DFT results

BaRhIn3Sn in Pmma
functional: DFT (r2SCAN)
states at the Fermi level per eV per atom of its element (Ba 5d): 0.25
states at the Fermi level per eV per atom of its element (Rh 4d): 0.39
states at the Fermi level per eV per atom of its element (In 5s): 0.10
states at the Fermi level per eV per atom of its element (In 5p): 0.18
states at the Fermi level per eV per atom of its element (Sn 5s): 0.073
states at the Fermi level per eV per atom of its element (Sn 5p): 0.24

Tl2Tm2PaS6 in C2/m
functional: r²SCAN+rVV10
electron density of states mass: 1.5 m_e
effective density of conduction states at 300 K: 4.7e+19 per cm³
distance to the next conduction band of its spin: 0.11 eV
distance to the conduction bottom of the other spin: 0.13 eV
hole mass: 49 m_e
hole density of states mass: 12 m_e

ThSe₄Br₆ in P1̄
functional: r²SCAN+rVV10
volume: 33 Å³ per atom

Cs₂La₁₀Co₂I₁₇ in C2/m
functional: r²SCAN+rVV10
formation energy: -1.5 eV per atom

Zr₃Cu₄Zn₄ in Immm
functional: DFT (r2SCAN)
volume: 15 Å³ per atom

C15H8ClN2O3Re in C2/m
functional: r²SCAN+rVV10
electrons per atom (filled shells, C 2p): 2.6
band centre from the valence band top (filled shells, C 2p): -5.30 eV
electrons per atom (filled shells, O 2p): 4.5
band centre from the valence band top (filled shells, O 2p): -5.77 eV
electrons per atom (filled shells, Cl 3p): 5.6
band centre from the valence band top (filled shells, Cl 3p): -1.53 eV

KBaHgAs in F4̄3m
functional: r²SCAN shifted to the HSE06 gap + SOC
refractive index at long wavelengths: 3.86
electronic permittivity: 14.9
refractive index at 589 nm: 4.43
onset of direct absorption at 1 per μm: 1.24 eV
calculated onset above band gap: 0.21 eV
onset of direct absorption at 10 per μm: 1.34 eV

La₂Pt₄GaSn₃ in P4̄m2
functional: DFT (r2SCAN)
reflectance (450 nm): 38 %
reflectance (550 nm): 48 %
reflectance (633 nm): 50 %
reflectance (650 nm): 53 %

Mn₃CrO₆ in R3̄
functional: r²SCAN+U
mean Bader charge (Mn): 1.82 e
mean Bader charge (Cr): 1.90 e
mean Bader charge (O): -1.23 e

KZnPuSe3 in Cmcm
functional: hybrid DFT (HSE06)
calculated band gap: 2.0 eV

Pd₈Ga₂Bi in C2/m
functional: DFT (r2SCAN)
colour CIELAB (L*): 81
colour CIELAB (a*): 0.00
colour CIELAB (b*): 6
colour CIELAB (C*): 6

Sr₂Pd₈P in Amm2
functional: DFT (r2SCAN)
calculated band gap: 0.0 eV

CaPd in Cmcm
functional: DFT (r2SCAN)
absorption of a small sphere in water (400 to 700 nm): 27 μm²/μm³
absorption of a small sphere in water (700 to 1350 nm): 5.2 μm²/μm³

Fe₄Rh₃Ir in Pmmm
functional: hybrid DFT (HSE06)
calculated band gap: 0.0 eV

SmBi₃S₆ in P2₁/m
functional: r²SCAN+rVV10
volume: 25 Å³ per atom

Ag₆Zn₃Al in P2₁/m
functional: DFT (r2SCAN)
electrons per atom (filled shells, Ag 4d): 9.8
band centre from the Fermi level (filled shells, Ag 4d): -5.36 eV
electrons per atom (filled shells, Zn 3d): 10
band centre from the Fermi level (filled shells, Zn 3d): -7.81 eV
electrons per atom (filled shells, Al 3p): 2.8
band centre from the Fermi level (filled shells, Al 3p): -3.75 eV

Sc2SbSe in Pmmn
functional: DFT (r2SCAN)
permittivity at 633 nm (ε1): 6.6
permittivity at 633 nm (ε2): 9.2

CsTmO₂ in R3̄m
functional: DFT (r2SCAN)
remark: 4f levels left out
energy above hull: 0.0 meV/atom
density: 7.80 g/cm³

LaYPd₄ in F4̄3m
functional: DFT (r2SCAN)
mean Bader charge (La): 1.36 e
mean Bader charge (Y): 1.65 e
mean Bader charge (Pd): -0.75 e

Na3Ba2EuBiSb2 in Amm2, 121Sb Mössbauer spectrum
functional: r²SCAN+rVV10
isomer shift against InSb (Sb): 1.30 mm/s
quadrupole coupling (Sb): 1.21 mm/s
field gradient Vzz (Sb): -2.75 ×10²¹ V/m²
field gradient's asymmetry (Sb): 0.86

TmCuB5O10 in Ibam
functional: r²SCAN shifted to the HSE06 gap
refractive index at 589 nm (along a): 1.61
refractive index at 589 nm (along b): 1.72
refractive index at 589 nm (along c): 1.71

MnInBr₃ in Pnma
functional: r²SCAN+U+rVV10
elastic constant (C11): 27.4 GPa
elastic constant (C12): 17.6 GPa
elastic constant (C13): 16.5 GPa
elastic constant (C22): 44.0 GPa
elastic constant (C23): 14.5 GPa
elastic constant (C33): 34.6 GPa

PbCoPaO₅ in C2/c
functional: r²SCAN+U
calculated least direct gap: 1.64 eV
calculated band gap with spin-orbit coupling: 1.54 eV

RbAgBe₂F₆ in C2/c
functional: DFT (r2SCAN)
mean Bader basin volume (Rb): 23.3 Å³
mean Bader basin volume (Ag): 19.0 Å³
mean Bader basin volume (Be): 1.3 Å³
mean Bader basin volume (F): 15.1 Å³